Q: What does PBEsol give for Ag2 O3 (Fdd2) (uniaxial strain ∥ [001]: -1%)?
A: The hole effective mass (harmonic mean over directions) is 2.719 m0, the energy relative to the unstrained structure is 0.170 meV atom⁻¹ and the tension-positive uniaxial stress is -0.383 GPa.

Q: What does PBEsol give for N1 Zr1 (P6$_{3}$/mmc) (hexagonal wurtzite as starting point)?
A: The average DOS within approximately ±0.4 eV of the Fermi level is 0.418 states/eV per atom and the energy per atom referenced to the NiAs-type structure is -170.8 meV atom⁻¹.

Task: estimate the MACE-MPA-0 (machine-learned potential) result for Ag1 Au1 Co2 (P$\bar{6}$m2) (+2.25% strain along [1$\bar{1}$00], no Poisson relaxation).
Answer: energy relative to the unstrained structure 5.084 meV atom⁻¹ and tension-positive uniaxial stress 4.681 GPa

Task: estimate the EAM (force field) result for TiAl (P-6m2).
Answer: cell volume per atom 17.6 Å3/atom

Q: What does PBE give for Al1 As2 Ga1 (P3m1)?
A: The cell volume per atom is 23.7 Å3/atom.

Q: What does PBE give for C7 Si6 Sn1 (I$\bar{4}$m2) (+2% biaxial strain parallel to (001), zero out-of-plane strain)?
A: The average nearest-neighbour interatomic distance is 1.949 Å, the shortest C–neighbor distance in the first coordination shell is 1.918 Å and the longest C–neighbour distance in the first coordination sphere is 2.154 Å.

Q: What does PBEsol give for Mg1 O5 Zn4 (P6$_{3}$mc)?
A: The cell volume per atom is 11.9 Å3/atom.

Task: estimate the PBE result for Sc10FeSnGe6 (P-31m).
Answer: maximum spin magnetic moment on a single atom 2.090 μB

Q: What does r²SCAN+rVV10 give for Al2SeS (P-6m2) (on the lattice of Ga2SeS) (remark: without LO-TO splitting)?
A: The top zone-centre optical mode is 484 1/cm.

Task: estimate the PBE result for a 2D sheet of Ga1 Te1.
Answer: lowest ω$_{opt}$(Γ) (< 0 if imaginary) 46.96 1/cm

Q: What does PBE give for Y2Ga2AlN5 (I-4m2)?
A: The formation energy is -0.92 eV atom⁻¹.

Q: What does LDA give for In1 K2 Tl1 (F$\bar{4}$3m)?
A: The calculated band gap is 0.00 eV.

Task: estimate the LDA result for Re1 S1 Se1 (P6$_{3}$mc).
Answer: cell volume per atom 17.5 Å3/atom

Q: What does PW91 give for Ag1 Cd1 Hf2 (P4mm) ((001) biaxial strain, ε = +1.5%)?
A: The calculated band gap is 0.00 eV.

Q: What does PBEsol give for NaTi2CAs (P4mm) (on the lattice of NaTi2CP)?
A: The lowest ω$_{opt}$(Γ) (< 0 if imaginary) is 123.7 1/cm.

Q: What does r2SCAN give for Al1 Ta1 Ti2 W4 (P4/mmm)?
A: The calculated band gap is 0.00 eV.

Q: What does PBE+U give for Co1 La2 Ni1 O6 (R$\bar{3}$)?
A: The cell volume per atom is 11.7 Å3/atom.

Task: estimate the r2SCAN result for a 2D sheet of Te2 W1.
Answer: ionization potential (IP) 4.86 eV

Task: estimate the revPBE result for gamma′-Fe$_{4}$C (spin polarisation off).
Answer: calculated band gap 0.00 eV

Task: estimate the non-SCC DFTB+LJ (tight binding) result for C7 Si1 (P$\bar{4}$3m) ((001) biaxial strain, ε = +1%).
Answer: cell volume per atom 7.4 Å3/atom

Task: estimate the HSE06+D3(BJ)-ATM result for Cu2GaScO4 (P-3m1).
Answer: calculated lowest direct band-gap energy E$_{dir}$ 3.635 eV

Q: What does PBE give for B2 NiAl (Pm$\bar{3}$m) (remark: without LO-TO splitting)?
A: The top zone-centre optical mode is 291 1/cm.

Q: What does WC give for a 2D sheet of S1 Se1 Ti1 (remark: doubtful)?
A: The ionization potential (IP) is 6.27 eV.

Q: What does PBE give for Ge1 O8 Sn3 (R$\bar{3}$)?
A: The calculated lowest direct band-gap energy E$_{dir}$ is 0.987 eV.